Calculated properties

TaNb6Mo [Cmmm] / r2SCAN / resistivity times mean free path along worst axis: 7.19 ×10⁻¹⁶ Ω m²
F12 Pd3 Rb2 Zn1 [C2/m] / r2SCAN / field gradient Vzz (Rb): 1.07 ×10²¹ V/m² / field gradient's asymmetry (Rb): 0.54 / quadrupole coupling size (Rb): 3.44 MHz / highest NQR line (Rb): 1.80 MHz / field gradient Vzz (Zn): 3.36 ×10²¹ V/m² / field gradient's asymmetry (Zn): 0.20